hexagonal Ta₄AuC₃ (P6₃/mmc) | r²SCAN | zz component of the Au electric-field-gradient tensor in its principal axis system -38.5 ×10²¹ V/m² | electric field gradient asymmetry η at the gold nucleus 0.00 | Au quadrupolar coupling magnitude 509 MHz | frequency of the uppermost Au NQR line 255 MHz
triclinic BaHg₂TcF₈ (P-1) | r²SCAN | zz component of the Hg electric-field-gradient tensor in its principal axis system -53.3 ×10²¹ V/m² | electric field gradient asymmetry η at the mercury nucleus 0.09